DFT results

Task: estimate the r²SCAN result for FeRu (space group Pm-3m).
Answer: heat of formation 0.06 eV atom⁻¹

Q: What does r2SCAN+rVV10 give for RuIrTaSe6 (space group Cm)?
A: The heat of formation is -0.48 eV atom⁻¹.

Q: What does r2SCAN+rVV10 give for monoclinic ZrSnSiO₆ (space group P2₁/c)?
A: The heat of formation is -2.84 eV atom⁻¹.

Q: What does r²SCAN give for orthorhombic W₉C (space group Pmmn)?
A: The heat of formation is 0.08 eV atom⁻¹.

Q: What does r2SCAN+U give for tetragonal LiVO₂ (space group I4₁/amd)?
A: The heat of formation is -2.48 eV atom⁻¹.

Task: estimate the r2SCAN+U result for NiRh2O4 (space group I41md).
Answer: heat of formation -1.00 eV atom⁻¹

Q: What does r2SCAN+U give for cubic Li₂ZnF₄ (space group Fd3̄m)?
A: The heat of formation is -2.91 eV atom⁻¹.

Q: What does r2SCAN+rVV10 give for Cu3WSe5 (space group P-421m)?
A: The heat of formation is -0.30 eV atom⁻¹.